{"formula": "BeGdRbTe3", "sg": "Cmcm, no. 63", "xc": "r2SCAN+rVV10", "formation energy per atom [eV/atom]": -1.20}
{"formula": "NaH4F5", "sg": "I41/a", "xc": "r2SCAN meta-GGA", "formation energy per atom [eV/atom]": -1.97}
{"formula": "FeRhS4", "sg": "P21/c, no. 14", "xc": "r2SCAN meta-GGA", "formation energy per atom [eV/atom]": -0.48}
{"formula": "Ba2O11ScV3", "sg": "P21/c, no. 14", "xc": "r2SCAN meta-GGA", "formation energy per atom [eV/atom]": -3.07}
{"formula": "InPd8Sb2", "sg": "C2/m, no. 12", "xc": "r2SCAN meta-GGA", "formation energy per atom [eV/atom]": -0.44}
{"formula": "Cs2I6Th", "sg": "Fm-3m, no. 225", "xc": "r2SCAN+rVV10", "formation energy per atom [eV/atom]": -1.64}
{"formula": "Ge3PdTe4Y8", "sg": "R-3m, no. 166", "xc": "r2SCAN+rVV10", "formation energy per atom [eV/atom]": -1.34}
{"formula": "FeMnSb6", "sg": "C2/m, no. 12", "xc": "r2SCAN+rVV10", "formation energy per atom [eV/atom]": -0.02}